{"compound": "oxygen vacancy near the interface between amorphous Al₂O₃ and ZnO(11-20)", "system": "2.3 Å into the ZnO from interface 1, at a site bonded to 4 Zn", "method": "TASK", "remark": "one site in one model; shallow levels aren't counted", "energetically favoured charge state with EF at the top of the ZnO valence band [e]": 2, "q (EF at ZnO CBM) [e]": 0.00}
{"compound": "AlH3(N(CH3)3) adsorbed on Ru(0001) precovered with 1.3 hfac per nm²", "system": "1.59 nm² cell, hfac: hexafluoroacetylacetonate", "method": "r2SCAN+rVV10//rev-vdW-DF2", "remark": "the same calculation in rev-vdW-DF2 missed its lab check on clean surfaces; it may split as it lands", "ΔE_ads (negative for stable adsorption) [eV]": -5.10}